Simulation summary

Nb8Ag (I4/mmm, no. 139) ((001) in-plane biaxial strain of +0.5%) was studied in r2SCAN, where its density of states within about 0.2 eV of the Fermi level equals 0.938 states/eV per atom, its energy relative to the unstrained cell equals 0.707 meV/atom and its mean in-plane stress, positive in tension equals 1.131 GPa.
Within HSE06, antiperovskite Ti3AlC ((001) in-plane biaxial strain of +1.2%) is found to have a density of states within about 0.2 eV of the Fermi level of 0.445 states/eV per atom, an energy relative to the unstrained cell of 5.110 meV/atom and a mean in-plane stress, positive in tension of 4.556 GPa.
IrAg7 (Fm-3m, no. 225) was studied in WC, where its density of states within about 0.2 eV of the Fermi level equals 0.417 states/eV per atom.
ordered Sn0.5Ge2.5C (R3m, no. 160) was studied in HSE06, where its density of states within about 0.2 eV of the Fermi level equals 0.057 states/eV per atom.